Computed values

formula & space group & theory & result \\
\hline
lithium trifluoroberyllate (LiBeF3) & R-3, no. 148 & r²SCAN+rVV10 & frequency of the lowest-lying optic mode at the zone centre 57 cm^-1; highest Γ-point phonon frequency including LO–TO splitting 983 cm^-1 \\
PbBrCl3 & P-1, no. 2 & r²SCAN+rVV10 & frequency of the lowest-lying optic mode at the zone centre 20 cm^-1; highest Γ-point phonon frequency including LO–TO splitting 318 cm^-1 \\
ordered CsI1.5Br0.5 & C2/m, no. 12 & r²SCAN+rVV10 & frequency of the lowest-lying optic mode at the zone centre 26 cm^-1; highest Γ-point phonon frequency including LO–TO splitting 168 cm^-1 \\
Zn3AlAsTe3 & R3m & r²SCAN+rVV10 & frequency of the lowest-lying optic mode at the zone centre 55 cm^-1; highest Γ-point phonon frequency including LO–TO splitting 367 cm^-1 \\
SbTeCl & Pnma, no. 62 & r²SCAN+rVV10 & frequency of the lowest-lying optic mode at the zone centre 14 cm^-1; highest Γ-point phonon frequency including LO–TO splitting 214 cm^-1; mean infrared-active phonon frequency 35 cm^-1 \\
yttrium sesquibromide (Y2Br3) & C2/m, no. 12 & r²SCAN+rVV10 & frequency of the lowest-lying optic mode at the zone centre 64 cm^-1; highest Γ-point phonon frequency including LO–TO splitting 211 cm^-1 \\
Pb2Ru(CN)6 & P-3, no. 147 & r²SCAN+rVV10 & frequency of the lowest-lying optic mode at the zone centre 64 cm^-1; highest Γ-point phonon frequency including LO–TO splitting 2179 cm^-1 \\
CaI3(SCN) & P21, no. 4 & r²SCAN+rVV10 & frequency of the lowest-lying optic mode at the zone centre -30 cm^-1; highest Γ-point phonon frequency including LO–TO splitting 2176 cm^-1 \\